First-principles data

When Si on Ge's site in free-standing monolayer GeSe (puckered) is calculated with DFT-HSE06 (remark: such sites, shapes and spins missed their lab check), the net spin moment (charge +2) is 0.0 μB, the distance from the Si atom to its nearest neighbour, Se (charge +2) is 2.28 Å, the Bader charge of the Si atom (charge +2) is 2.15 e, the net spin moment (charge +1) is 1 μB, the distance from the Si atom to its nearest neighbour, Se (charge +1) is 2.30 Å and the Bader charge of the Si atom (charge +1) is 1.52 e.

We ran DFT-r2SCAN on an O atom (bonded to 2 Ga and 1 Zn; to 2 Ga and 2 Zn without the defect; 2.62 Å from the defect) at an O vacancy holding one H (charge -1; as H on metal; the missing O was bonded to 1 In, 1 Ga and 2 Zn; nearest metals Zn at 1.9 Å, Zn at 2.0 Å, Ga at 2.2 Å, In at 2.2 Å and Ga at 3.4 Å) in amorphous 1:4:1 indium-gallium-zinc oxide (remark: not checked against measurements; a learned potential made the glass; metals trap two of the electrons, and in HSE06 such forms are almost never as stable as charge +1; includes a lasting rearrangement of the glass; without the cell's charged background, about 0.2 eV higher per unit of positive charge; with the core hole its sign may differ) and found that its initial-state O 1s binding-energy shift (relative to its element's mean in the defect-free film) is -0.14 eV and its initial-state O 1s binding-energy shift (relative to the same atom without the defect) is 0.11 eV.

We ran r2SCAN+rVV10 on rev-vdW-DF2 geometries on an ordered monolayer of the carboxylic acid C9H18O2 (R-COOH → RCOO* + ½ H2, R = octyl) on bare ZrN(100) (3.82 molecules per nm², 2 per cell) (remark: not checked against measurements) and found that its reaction energy per molecule (from the uncoated surface and the gas, negative if favourable) is -3.75 eV and its work function of the uncoated surface is 2.28 eV.

When Hf(NH₂)(N(CH₃)₂)4 on HfN(100) (Hf/N-terminated) is calculated with rev-vdW-DF2 (remark: this method missed its lab check), the formation energy (against Hf(s), CH4(g), NH3(g) and H2(g)) is 0.80 eV.

When a random atom in amorphous In-Ga-Zn oxide (In:Ga:Zn = 1:3:2) (defect-free) is calculated with LAK ΔSCF on r2SCAN geometries (remark: not checked against measurements; a learned potential made the glass), the core-level O 1s binding-energy shift (relative to its element's mean in the defect-free film, mean over 64 sites) is 0.00 eV, the core-level O 1s binding-energy shift (relative to its element's mean in the defect-free film, lowest of 64 sites) is -0.88 eV, the core-level O 1s binding-energy shift (relative to its element's mean in the defect-free film, highest of 64 sites) is 0.95 eV, the scatter (1σ) of the core-level O 1s binding-energy shift (over 64 sites) is 0.40 eV, the core-level O 1s binding-energy shift (relative to its element's mean in the defect-free film, mean over the 17 sites where it's bonded to 2 Ga and 1 Zn) is 0.20 eV and the core-level O 1s binding-energy shift (relative to its element's mean in the defect-free film, mean over the 7 sites where it's bonded to 3 Ga) is 0.45 eV.

When a substitutional nitrogen impurity at the oxygen site paired with a substitutional nitrogen impurity at the oxygen site in rhombohedral lanthanum aluminum oxide (#167) (charge +1, C1 symmetry, local vibrational mode: the only one found about its light atoms, mainly a stretch of N-N) is calculated with PBEsol at r2SCAN's lattice (remark: its lab check passed, but had no case like this), the harmonic wavenumber is 1038 cm-1.

When a Ga atom (bonded to 5 O; to 4 O without the defect; 3.08 Å from the defect) at an O vacancy (charge +2; the missing O was bonded to 2 Ga; nearest metals Ga at 1.9 Å, Ga at 2.7 Å, Ga at 2.8 Å, In at 2.8 Å and Ga at 3.1 Å) in amorphous indium gallium oxide with an atomic In:Ga ratio of 1:2 is calculated with LAK on r2SCAN geometries (remark: such values missed their lab check; a learned potential made the glass), the quadrupole coupling C_Q of ⁷¹Ga is -9.5 MHz.

When the band of the Mo-N stretch of N bonded to C and Mo (mixed with the C-N stretch of N bonded to C and Mo; rock of CH3 bonded to C; one mode per cell) at the reacting site after the step O-H* + Mo(NtBu)2(NMe2)2 → O-Mo(NtBu)2(NMe2)* + HNMe2 on SiO₂(101) (α-cristobalite, 4.9 single silanols/nm²) (A_cell = 1.6 nm²) is calculated with DFT-PBEsol (remark: not checked against measurements; the product may have lower forms; rough, from few k-points), the infrared intensity (per cell, summed over both in-plane directions) is 85 km/mol.

When an H atom (neighbours In at 1.74 Å (which has 4 O); nearest O at 2.71 and 2.75 Å) at an O vacancy with one H 2.5 Å away (charge -1; as H on metal; the missing O was bonded to 3 In and 1 Ga; the metals nearest to the vacant site are Ga at 1.6 Å, In at 2.1 Å, In at 2.2 Å, In at 2.4 Å and In at 3.6 Å) in amorphous 10:1:1 indium-gallium-zinc oxide is calculated with DFT-r2SCAN (remark: such values missed their lab check, which had only other elements; a learned potential made the glass; the structure isn't a minimum in HSE06; metals trap two of the electrons, and in HSE06 such forms are almost never as stable as charge +1), the quadrupole coupling C_Q of ²H is 0.057 MHz and the field-gradient asymmetry η is 0.02.

We ran HSE06 ΔSCF on r2SCAN+rVV10 geometries on a surface O atom (bonded to 3 Al, and to B of the adsorbate; 0.1 Å above the adsorbate-free surface's top heavy atom) beside intact adsorbed BMe3 on pristine α-Al₂O₃(0001) (at a coverage of 0.73/nm²) (remark: its lab check passed, but had no case like this) and found that its core-level O 1s binding energy (from the vacuum level of the adsorbate-free surface, calibrated to one measured line) is 536.36 eV and its core-level O 1s binding-energy shift (relative to the substrate's own line) is 1.12 eV.

When an O atom (bonded to 1 In, 1 Ga and 1 Zn; 2.39 Å from the defect) at an O vacancy with one H 3.4 Å away (charge -1; as H on metal; the missing O was bonded to 2 Ga and 2 Zn; the metals nearest to the vacant site are Zn at 1.3 Å, Zn at 1.6 Å, Ga at 2.3 Å, In at 2.8 Å and Ga at 3.2 Å) in amorphous InGaZnO4 (cooled at 3 K/ps) is calculated with HSE06 on r2SCAN geometries (remark: such values missed their lab check; a learned potential made the glass; it may ionize in a larger cell; metals trap two of the electrons, and in HSE06 such forms are almost never as stable as charge +1), the quadrupole coupling C_Q of ¹⁷O is -4.08 MHz.

We ran PBE0-D3(BJ)//ωB97X-D3(BJ) on the product complex of the gas-phase protolysis Ni(CH2CHCH2)Cp + H2O2 → Ni(OOH)Cp + CH3CHCH2 (singlet state) (remark: not checked against measurements) and found that its enthalpy at 298 K relative to the separated reactants is -24.2 kJ/mol.

When the elementary step HCOOH* + * → HCO* + OH* on Ir(100) is calculated with r2SCAN+rVV10//rev-vdW-DF2 (remark: not checked against measurements), the reaction energy (each species adsorbed separately) is -0.94 eV.

We ran DFT-HSE06 on carbon substituted for silicon near the interface of Al₂O₃ with the (0001) face of 4H-SiC (1.0 Å into 4H-SiC from interface 1, the Si face (0001) against Al₂O₃, site bonded to 3 C + 1 O) (remark: one site in one model) and found that its net spin moment (charge state 0) is 0.00 μB, its length of the C atom's shortest bond, to O (charge state 0) is 1.422 Å and its intrinsic atomic orbital (IAO) charge of the C atom (charge state 0) is 0.29 e.

When a Zn atom (with a share of the trapped electrons; neighbours O at 2.04, 2.05 and 2.07 Å; nearest metal Ga at 2.42 Å; 5.19 Å from the defect) at interstitial H (charge -1; as a hydroxyl; nearest metals Ga at 2.4 Å, Ga at 2.6 Å, Ga at 2.8 Å, Ga at 2.9 Å and Ga at 3.1 Å) in amorphous gallium zinc oxide with an atomic Ga:Zn ratio of 2:1 is calculated with HSE06 on r2SCAN geometries (remark: such values missed their lab check; a learned potential made the glass; metals trap two of the electrons), the quadrupole coupling C_Q of ⁶⁷Zn is 15.9 MHz and the field-gradient asymmetry η is 0.78.

We ran r2SCAN on HSE06 geometries on a substitutional fluorine impurity at the oxygen site paired with a substitutional calcium impurity at the yttrium site in cubic yttrium(III) oxide (#206) (charge -1, spin 1/2, on the Y site with 6 O at a mean 2.28 Å, about C1 symmetry, nucleus: Y with 6 O at 2.24 to 2.38 Å, 3.82 Å from the atom with the most spin) (remark: hardly checked against measurements for such a metal; the orbital term is left out, and may be large; the isotropic part lacks core polarization) and found that its isotropic ⁸⁹Y hyperfine coupling a is -21.4 MHz and its axial ⁸⁹Y hyperfine coupling b (A∥ = a + 2b) is -2.93 MHz.

We ran r2SCAN-D4/SMD//B3LYP-D4 on W–O bond cleavage in WO₂(OH)-OWO₂OH (a cluster model of WO₃) by HF in aqueous solution (6 additional explicit water molecules, 1 M etchant, pathway in which the metal first binds the incoming group) (remark: this method missed its lab check; includes the metal's uptake of water; the metal may hold too few waters; forms with a further bridge, which can be much lower, were left out) and found that its Gibbs energy of the reactant complex relative to the separated reactants (25 °C) is -59.9 kJ/mol, its Gibbs energy of the first transition state relative to the separated reactants (W-F forms and H transfer, 25 °C) is -43.7 kJ/mol, its Gibbs energy of the first intermediate relative to the separated reactants (with the bond whole and a new group other than water on the metal, 25 °C) is -89.4 kJ/mol, its Gibbs energy of the second transition state relative to the separated reactants (H transfer, 25 °C) is -57.2 kJ/mol, its Gibbs energy of the second intermediate relative to the separated reactants (with the bond whole and a new group other than water on the metal, 25 °C) is -64.0 kJ/mol and its Gibbs energy of the third transition state relative to the separated reactants (W-O breaks, 25 °C) is -35.4 kJ/mol.

We ran DFT-r2SCAN on an O atom (bonded to 2 In and 2 Zn at 1.91 to 2.22 Å) in amorphous indium zinc oxide with an atomic In:Zn ratio of 5:1 (defect-free, melt-quenched sample 6) (remark: such values missed their lab check; a learned potential made the glass) and found that its quadrupole coupling C_Q of ¹⁷O is -2.28 MHz and its field-gradient asymmetry η is 0.84.

We ran DFT-r2SCAN on Mo₅Si₃ (pentamolybdenum trisilicide) (#140) (W₅Si₃-type phase, stretched in the [001] direction under uniaxial stress conditions) (remark: past the first instability in r2SCAN) and found that its true tensile stress (at 10% tensile strain) is 22.6 GPa, its true tensile stress (at 12.5% tensile strain) is 24.7 GPa, its true tensile stress (at 15% tensile strain) is 25.7 GPa, its true tensile stress (at 17.5% tensile strain) is 26.6 GPa, its true tensile stress (at 20% tensile strain) is 27.5 GPa and its true tensile stress (at 22.5% tensile strain) is 28.0 GPa.

When an O atom (bonded to 2 In, 1 Ga and 1 Zn; 2.90 Å from the defect) at an O vacancy holding one H (charge -1; as H on metal; the missing O was bonded to 3 In and 1 Ga; nearest metals Ga at 2.0 Å, In at 2.3 Å, In at 2.3 Å, In at 2.4 Å and Ga at 2.8 Å) in amorphous 2:3:1 indium-gallium-zinc oxide is calculated with LAK on r2SCAN geometries (remark: such values missed their lab check; a learned potential made the glass; it may ionize in a larger cell; metals trap two of the electrons, and in HSE06 such forms are almost never as stable as charge +1; includes a lasting rearrangement of the glass), the quadrupole coupling C_Q of ¹⁷O is 3.20 MHz.

We ran G0W0@ωB97X-D3(BJ)//ωB97X-D3(BJ) on gaseous WCl3(OH) (name: trichloro(hydroxo)tungsten) (remark: not checked against measurements) and found that its binding energy of occupied level 13 (counted from the highest, with levels of like energy grouped) is 14.3 eV, its binding energy of occupied level 14 (counted from the highest, with levels of like energy grouped) is 14.3 eV, its binding energy of occupied level 15 (counted from the highest, with levels of like energy grouped) is 14.5 eV, its binding energy of occupied level 16 (counted from the highest, with levels of like energy grouped) is 18.2 eV, its binding energy of occupied level 17 (counted from the highest, with levels of like energy grouped) is 24.9 eV and its binding energy of occupied level 18 (counted from the highest, with levels of like energy grouped) is 25.2 eV.

When Mn on La's site in hexagonal La2O3 (P-3m1) (charge 0, spin 2, about C1 symmetry, nucleus: La with 7 O at 2.34 to 2.98 Å, 3.91 Å from the atom with the most spin) is calculated with DFT-HSE06, the net spin on the atom (in its Voronoi cell) is 0.003 electrons and the net d spin on the atom (in its PAW sphere) is 0.001 electrons.

We ran harmonic transition-state theory on optB88-vdW//rev-vdW-DF2 on SiH₃SiH(ads) → SiH₃(ads) + SiH(ads) on HfSi(210) (Si termination, cell axes b < c < a) (remark: the same calculation in rev-vdW-DF2 missed its lab check on barriers) and found that its log10 of the backward rate constant in s⁻¹ (300 °C, per site at unit coverages) is 7.5.

When gaseous Mg(NMe2)2 (name: bis(dimethylamido)magnesium) is calculated with binary-encounter-Bethe (BEB) theory on G0W0 levels//ωB97X-D3(BJ) (remark: not checked against measurements), the electron-impact ionization rate coefficient (Maxwellian electrons, kT = 2 eV) is 1.1e-15 m³/s, the electron-impact ionization rate coefficient (Maxwellian electrons, kT = 3 eV) is 6.7e-15 m³/s, the electron-impact ionization rate coefficient (Maxwellian electrons, kT = 5 eV) is 3.5e-14 m³/s and the electron-impact ionization rate coefficient (Maxwellian electrons, kT = 10 eV) is 1.6e-13 m³/s.

We ran DFT-PBEsol on VN (vanadium mononitride) (#225) (under uniaxial tension along [110], all other stress components relaxed) (remark: the same calculation in r2SCAN missed its lab check; in r2SCAN the structure is unstable, or nearly so, even before it's strained; earlier instabilities weren't tested) and found that its ideal tensile strength (first peak of the true stress) is 59.3 GPa.

We ran optB88-vdW//rev-vdW-DF2 on the reaction Ru(tmm)(CO)3* → Ru(tmm)(CO)2* + CO* on Ru(0001) precovered with 7.5 CO per nm² (1.59 nm² cell, tmm: trimethylenemethane) (remark: the same calculation in rev-vdW-DF2 missed its lab check on clean surfaces' barriers; an earlier saddle may be higher) and found that its activation barrier from the adsorbed reactant is 0.10 eV and its energy of the transition state relative to the gas-phase reactant is -2.23 eV.

We ran B3LYP-D4/C-PCM on the transition state in the aqueous cleavage of the Ge-Ge bond of Ge(GeH3)3-GeH3 (a cluster model of germanium) by acid hydrolysis with H3O⁺ (3 further explicit waters, etchant at 1 mol/L, direct path with no adduct; at this point: Ge-O forms, Ge-Ge breaks and 2 H transfers) and found that its Ge-Ge distance (bond to the leaving group) is 2.707 Å and its magnitude of the imaginary frequency is 1223 cm-1.

When a substitutional lanthanum impurity at the hafnium site paired with a substitutional lanthanum impurity at the hafnium site in polar orthorhombic hafnium dioxide (#29) (q = -1, S = 1/2, approximately C1 symmetry) is calculated with PBEsol on HSE06 geometries (remark: this charge is never the stable one; the defect's images may have set the spin's place; the electron may be partly the host's own), the net spin on all the Hf atoms is -0.03 electrons, the net spin on all the La atoms is 0.01 electrons and the net spin on all the O atoms is 1.01 electrons.

We ran DFT-HSE06 on Cs_ad on free-standing ML 2H-MoS₂ (remark: a carrier spreads over the cell; such sites, shapes and spins missed their lab check) and found that its net spin moment (charge 0) is 1 μB, its distance from the Cs atom to its nearest neighbour, S (charge 0) is 3.44 Å, its height of the Cs atom above the sheet's outer atomic plane (charge 0) is 2.89 Å and its Bader charge of the Cs atom (charge 0) is 0.91 e.

We ran DFT-HSE06 on N substituting for O, with H added, near the a-Al₂O₃/a-In₃GaZn₂O₈ interface (z = 6.9 Å into amorphous In₃GaZn₂O₈, with z = 0 at interface 1) (remark: one site in one model; a metastable level; the glass itself may hold the carrier; its depth differs with its charge; this method missed its lab check) and found that its transition level above valence band of amorphous In3GaZn2O8 (+2/+1) is 1.63 eV.

We ran PBE0-D3(BJ)/SMD//B3LYP-D4 on H₃O⁺-driven hydrolytic Si–C bond breaking in aqueous solution for Si(OH)₃–CF₃, a cluster model of an unexposed or plasma-treated low-k film (3 extra explicit H2O, [etchant] = 1 M, associative alternative to the lowest pathway found) (remark: this method missed its lab check; probably too high, as the hydronium must stay beside the bond) and found that its Gibbs energy barrier at 25 °C (largest rise from the reactants or any minimum reached first) is 161.3 kJ/mol.

We ran DFT-HSE06 on an As dangling bond (backed by one As, one Ga and one In) with added Cl near the interface of Al2O3 on As-terminated In0.5Ga0.5As(001) (1.3 Å into the In0.5Ga0.5As from interface 2, the lower As-terminated (001) face of In0.5Ga0.5As against Al2O3) (remark: one site in one model; the passivant doesn't stay bonded at the defect; the defect moves or rebonds away from this site) and found that its net spin moment (charge state -2) is 0.00 μB, its length of the Cl atom's shortest bond, to Al (charge state -2) is 2.364 Å and its intrinsic atomic orbital (IAO) charge of the Cl atom (charge state -2) is -0.26 e.